Simulation summary

Q: What does PBEsol give for WSi<sub>2</sub> (I4/mmm) (C11b-type structure, compressive loading in the [110] direction, uniaxial stress state) (remark: past the first instability in r2SCAN)?
A: The compressive true stress σ<sub>true</sub> at 16% compressive strain is 94.7 GPa, the compressive true stress σ<sub>true</sub> at 17.1% compressive strain is 94.9 GPa, the compressive true stress σ<sub>true</sub> at 17.6% compressive strain is 94.8 GPa, the compressive true stress σ<sub>true</sub> at 18% compressive strain is 94.2 GPa, the compressive true stress σ<sub>true</sub> at 18.5% compressive strain is 92.5 GPa and the compressive true stress σ<sub>true</sub> at 19% compressive strain is 89.9 GPa.

Q: What does r²SCAN give for Ru (P6<sub>3</sub>/mmc) (compressed along the [2-1-10] axis, cell otherwise free to relax) (remark: past the first instability in r2SCAN)?
A: The compressive true stress σ<sub>true</sub> at 14% compressive strain is 115.1 GPa, the compressive true stress σ<sub>true</sub> at 15.3% compressive strain is 120.8 GPa, the compressive true stress σ<sub>true</sub> at 16% compressive strain is 118.6 GPa, the compressive true stress σ<sub>true</sub> at 16.2% compressive strain is 117.4 GPa, the compressive true stress σ<sub>true</sub> at 16.5% compressive strain is 113.5 GPa and the compressive true stress σ<sub>true</sub> at 17% compressive strain is 107.9 GPa.

Q: What does PBEsol give for SiC (P6<sub>3</sub>mc) (4H phase, compressed in the [0001] direction, lateral and shear stresses relaxed)?
A: The compressive true stress σ<sub>true</sub> at 0.8% compressive strain is 4.33 GPa, the compressive true stress σ<sub>true</sub> at 2% compressive strain is 11.0 GPa, the compressive true stress σ<sub>true</sub> at 4% compressive strain is 22.4 GPa, the compressive true stress σ<sub>true</sub> at 6% compressive strain is 34.1 GPa, the compressive true stress σ<sub>true</sub> at 8% compressive strain is 45.8 GPa and the compressive true stress σ<sub>true</sub> at 10% compressive strain is 57.3 GPa.

Q: What does RPBE give for AlRu (Pm-3m) (compressed along the [110] axis, cell otherwise free to relax)?
A: The compressive true stress σ<sub>true</sub> at 0.8% compressive strain is 2.18 GPa, the compressive true stress σ<sub>true</sub> at 2% compressive strain is 5.57 GPa, the compressive true stress σ<sub>true</sub> at 4% compressive strain is 11.5 GPa, the compressive true stress σ<sub>true</sub> at 6% compressive strain is 17.6 GPa, the compressive true stress σ<sub>true</sub> at 8% compressive strain is 23.5 GPa and the compressive true stress σ<sub>true</sub> at 10% compressive strain is 28.4 GPa.

Q: What does r²SCAN give for NbLiO<sub>3</sub> (R3c) (LiNbO<sub>3</sub> prototype, [10-10] compression, all other stresses zero) (remark: past the peak, where the crystal may have given way; past the first instability in r2SCAN)?
A: The compressive true stress σ<sub>true</sub> at 22.5% compressive strain is 49.5 GPa.

Task: estimate the RPBE result for NiSi (Pnma) (structure type: MnP, cell edges: b < a < c, loading: [010] compression, stress state: uniaxial) (remark: not well converged with the k-mesh, so an early peak may not be real).
Answer: compressive true stress σ<sub>true</sub> at 4% compressive strain 1.63 GPa, compressive true stress σ<sub>true</sub> at 4.5% compressive strain 1.56 GPa, compressive true stress σ<sub>true</sub> at 5% compressive strain 1.58 GPa, compressive true stress σ<sub>true</sub> at 5.5% compressive strain 1.59 GPa, compressive true stress σ<sub>true</sub> at 6% compressive strain 1.71 GPa and compressive true stress σ<sub>true</sub> at 8% compressive strain 2.43 GPa

Q: What does PBEsol give for C (Fd-3m) (in compression along [100], other stresses relaxed)?
A: The compressive true stress σ<sub>true</sub> at 12% compressive strain is 127.8 GPa, the compressive true stress σ<sub>true</sub> at 14% compressive strain is 148.0 GPa, the compressive true stress σ<sub>true</sub> at 16% compressive strain is 165.4 GPa, the compressive true stress σ<sub>true</sub> at 18% compressive strain is 179.0 GPa, the compressive true stress σ<sub>true</sub> at 20% compressive strain is 190.2 GPa and the compressive true stress σ<sub>true</sub> at 22% compressive strain is 199.1 GPa.

Q: What does r²SCAN give for W (Im-3m) (compressed along the [110] axis, cell otherwise free to relax)?
A: The compressive true stress σ<sub>true</sub> at 11.2% compressive strain is 39.5 GPa, the compressive true stress σ<sub>true</sub> at 12% compressive strain is 39.4 GPa, the compressive true stress σ<sub>true</sub> at 12.5% compressive strain is 38.6 GPa, the compressive true stress σ<sub>true</sub> at 13% compressive strain is 36.7 GPa and the compressive true stress σ<sub>true</sub> at 14% compressive strain is 29.6 GPa.

Task: estimate the PBEsol result for CoSi2 (Fm-3m) (fluorite-type structure, in compression along [110], other stresses relaxed) (remark: past the first instability in r2SCAN).
Answer: compressive true stress σ<sub>true</sub> at 22% compressive strain 14.4 GPa

Task: estimate the r²SCAN result for GaN (P6<sub>3</sub>mc) (B4 structure, compression ∥ [2-1-10], uniaxial stress state) (remark: past the peak, where the crystal may have given way; past the first instability in r2SCAN).
Answer: compressive true stress σ<sub>true</sub> at 28% compressive strain 154.0 GPa

Q: What does r²SCAN give for TiN (Fm-3m) (compressed along the [100] axis, cell otherwise free to relax)?
A: The compressive true stress σ<sub>true</sub> at 0.8% compressive strain is 4.88 GPa, the compressive true stress σ<sub>true</sub> at 2% compressive strain is 12.9 GPa, the compressive true stress σ<sub>true</sub> at 4% compressive strain is 28.5 GPa, the compressive true stress σ<sub>true</sub> at 6% compressive strain is 47.9 GPa, the compressive true stress σ<sub>true</sub> at 8% compressive strain is 71.8 GPa and the compressive true stress σ<sub>true</sub> at 10% compressive strain is 100.3 GPa.

Task: estimate the PBEsol result for LiTaO3 (R3c) (LiNbO3-type structure, in compression along [10-10], other stresses relaxed) (remark: past the first instability in r2SCAN).
Answer: compressive true stress σ<sub>true</sub> at 18% compressive strain 45.1 GPa, compressive true stress σ<sub>true</sub> at 20% compressive strain 48.9 GPa and compressive true stress σ<sub>true</sub> at 21% compressive strain 48.9 GPa

Task: estimate the RPBE result for AlN (P6<sub>3</sub>mc) (B4 structure, compression ∥ [0001], uniaxial stress state).
Answer: compressive true stress σ<sub>true</sub> at 10% compressive strain 17.2 GPa and compressive true stress σ<sub>true</sub> at 12% compressive strain 13.7 GPa

Q: What does RPBE give for MoSi<sub>2</sub> (I4/mmm) (C11b-type structure, compressive loading in the [001] direction, uniaxial stress state) (remark: past the first instability in r2SCAN)?
A: The compressive true stress σ<sub>true</sub> at 18% compressive strain is 138.2 GPa, the compressive true stress σ<sub>true</sub> at 20% compressive strain is 164.9 GPa, the compressive true stress σ<sub>true</sub> at 22% compressive strain is 199.6 GPa, the compressive true stress σ<sub>true</sub> at 24% compressive strain is 241.7 GPa, the compressive true stress σ<sub>true</sub> at 26% compressive strain is 286.4 GPa and the compressive true stress σ<sub>true</sub> at 28% compressive strain is 336.2 GPa.

Task: estimate the RPBE result for Al (Fm-3m) (compressed along the [110] axis, cell otherwise free to relax).
Answer: compressive true stress σ<sub>true</sub> at 12% compressive strain 22.6 GPa

Q: What does r²SCAN give for GaAs (F-43m) (compressed along the [110] axis, cell otherwise free to relax)?
A: The compressive true stress σ<sub>true</sub> at 12% compressive strain is 19.9 GPa and the compressive true stress σ<sub>true</sub> at 14% compressive strain is 23.9 GPa.

Task: estimate the r²SCAN result for Ta (Im-3m) (compressed along the [100] axis, cell otherwise free to relax).
Answer: compressive true stress σ<sub>true</sub> at 0.8% compressive strain 1.14 GPa, compressive true stress σ<sub>true</sub> at 2% compressive strain 2.98 GPa, compressive true stress σ<sub>true</sub> at 4% compressive strain 5.91 GPa, compressive true stress σ<sub>true</sub> at 5% compressive strain 7.16 GPa, compressive true stress σ<sub>true</sub> at 5.5% compressive strain 7.40 GPa and compressive true stress σ<sub>true</sub> at 6% compressive strain 7.21 GPa

Task: estimate the PBEsol result for Mo (Im-3m) (compressed along the [111] axis, cell otherwise free to relax) (remark: past the first instability in r2SCAN).
Answer: compressive true stress σ<sub>true</sub> at 12% compressive strain 59.7 GPa, compressive true stress σ<sub>true</sub> at 14% compressive strain 76.2 GPa, compressive true stress σ<sub>true</sub> at 16% compressive strain 93.9 GPa, compressive true stress σ<sub>true</sub> at 18% compressive strain 113.9 GPa, compressive true stress σ<sub>true</sub> at 20% compressive strain 140.1 GPa and compressive true stress σ<sub>true</sub> at 22% compressive strain 174.2 GPa

Q: What does r²SCAN give for TaN (P-6m2) (WC-type structure, in compression along [2-1-10], other stresses relaxed)?
A: The compressive true stress σ<sub>true</sub> at 12% compressive strain is 111.9 GPa, the compressive true stress σ<sub>true</sub> at 14% compressive strain is 139.4 GPa, the compressive true stress σ<sub>true</sub> at 16% compressive strain is 169.2 GPa, the compressive true stress σ<sub>true</sub> at 18% compressive strain is 203.3 GPa and the compressive true stress σ<sub>true</sub> at 20% compressive strain is 239.6 GPa.

Q: What does r²SCAN give for InP (F-43m) (compressed along the [111] axis, cell otherwise free to relax)?
A: The compressive true stress σ<sub>true</sub> at 23.1% compressive strain is 18.9 GPa, the compressive true stress σ<sub>true</sub> at 24% compressive strain is 18.8 GPa and the compressive true stress σ<sub>true</sub> at 26% compressive strain is 18.3 GPa.

Task: estimate the r²SCAN result for Al2O3 (R-3c) (corundum-type structure, in compression along [10-10], other stresses relaxed).
Answer: compressive true stress σ<sub>true</sub> at 12% compressive strain 68.4 GPa, compressive true stress σ<sub>true</sub> at 14% compressive strain 83.4 GPa, compressive true stress σ<sub>true</sub> at 16% compressive strain 99.8 GPa and compressive true stress σ<sub>true</sub> at 18% compressive strain 117.8 GPa

Q: What does PBEsol give for TiSi<sub>2</sub> (Fddd) (C54 structure, axes b < a < c, in compression along [010], other stresses relaxed)?
A: The compressive true stress σ<sub>true</sub> at 0.8% compressive strain is 2.60 GPa, the compressive true stress σ<sub>true</sub> at 2% compressive strain is 6.76 GPa, the compressive true stress σ<sub>true</sub> at 4% compressive strain is 14.3 GPa, the compressive true stress σ<sub>true</sub> at 6% compressive strain is 22.6 GPa, the compressive true stress σ<sub>true</sub> at 8% compressive strain is 31.2 GPa and the compressive true stress σ<sub>true</sub> at 10% compressive strain is 39.8 GPa.

Q: What does PBEsol give for Ir (Fm-3m) (compressed along the [100] axis, cell otherwise free to relax)?
A: The compressive true stress σ<sub>true</sub> at 0.8% compressive strain is 4.02 GPa, the compressive true stress σ<sub>true</sub> at 2% compressive strain is 10.2 GPa, the compressive true stress σ<sub>true</sub> at 4% compressive strain is 21.0 GPa, the compressive true stress σ<sub>true</sub> at 6% compressive strain is 31.3 GPa and the compressive true stress σ<sub>true</sub> at 8% compressive strain is 40.9 GPa.

Task: estimate the RPBE result for Co (P6<sub>3</sub>/mmc) (compressed along the [0001] axis, cell otherwise free to relax).
Answer: compressive true stress σ<sub>true</sub> at 0.8% compressive strain 2.67 GPa, compressive true stress σ<sub>true</sub> at 2% compressive strain 7.02 GPa, compressive true stress σ<sub>true</sub> at 4% compressive strain 14.7 GPa, compressive true stress σ<sub>true</sub> at 6% compressive strain 23.0 GPa, compressive true stress σ<sub>true</sub> at 8% compressive strain 31.1 GPa and compressive true stress σ<sub>true</sub> at 10% compressive strain 38.1 GPa

Task: estimate the PBEsol result for HfO<sub>2</sub> (P2<sub>1</sub>/c) (baddeleyite, a < b < c, β = 100°, compressive load ∥ [100], other σ<sub>ij</sub> = 0).
Answer: compressive true stress σ<sub>true</sub> at 12% compressive strain 15.5 GPa, compressive true stress σ<sub>true</sub> at 13% compressive strain 15.3 GPa and compressive true stress σ<sub>true</sub> at 14% compressive strain 14.7 GPa

Q: What does r²SCAN give for Ge (Fd-3m) (compressed along the [110] axis, cell otherwise free to relax)?
A: The compressive true stress σ<sub>true</sub> at 0.8% compressive strain is 1.10 GPa, the compressive true stress σ<sub>true</sub> at 2% compressive strain is 2.84 GPa, the compressive true stress σ<sub>true</sub> at 4% compressive strain is 6.04 GPa, the compressive true stress σ<sub>true</sub> at 6% compressive strain is 9.61 GPa, the compressive true stress σ<sub>true</sub> at 8% compressive strain is 13.3 GPa and the compressive true stress σ<sub>true</sub> at 10% compressive strain is 16.9 GPa.

Q: What does PBEsol give for Cu (Fm-3m) (compressed along the [110] axis, cell otherwise free to relax) (remark: past the first instability in r2SCAN)?
A: The compressive true stress σ<sub>true</sub> at 8% compressive strain is 24.6 GPa, the compressive true stress σ<sub>true</sub> at 10% compressive strain is 35.3 GPa, the compressive true stress σ<sub>true</sub> at 12% compressive strain is 48.9 GPa, the compressive true stress σ<sub>true</sub> at 14% compressive strain is 65.5 GPa, the compressive true stress σ<sub>true</sub> at 16% compressive strain is 85.9 GPa and the compressive true stress σ<sub>true</sub> at 18% compressive strain is 110.4 GPa.

Task: estimate the RPBE result for AlNi (Pm-3m) (compressed along the [110] axis, cell otherwise free to relax).
Answer: compressive true stress σ<sub>true</sub> at 12% compressive strain 14.3 GPa, compressive true stress σ<sub>true</sub> at 13% compressive strain 14.3 GPa, compressive true stress σ<sub>true</sub> at 14% compressive strain 14.2 GPa and compressive true stress σ<sub>true</sub> at 16% compressive strain 12.9 GPa

Q: What does RPBE give for Ga<sub>2</sub>O<sub>3</sub> (C2/m) (β-gallia structure, lattice parameters b < c < a, monoclinic angle 104°, compressed in the [100] direction with transverse and shear stresses relaxed)?
A: The compressive true stress σ<sub>true</sub> at 10.8% compressive strain is 11.0 GPa, the compressive true stress σ<sub>true</sub> at 12% compressive strain is 10.7 GPa and the compressive true stress σ<sub>true</sub> at 14% compressive strain is 9.57 GPa.